DFT results

With rev-vdW-DF2, we obtain for the reaction Ni(cyclo[CCHCHCHCH])* → Ni* + cyclo[CCHCHCHCH]* on Ni/Si-terminated NiSi(010) (axes b < a < c) (remark: the saddle has no imaginary mode on a rigid slab) a dTS(Ni-C), breaking bond of 2.62 Å, a transition-state net Bader charge of the adsorbate of -1.42 e and a zero-point vibrational energy correction to the forward reaction barrier of -0.03 eV.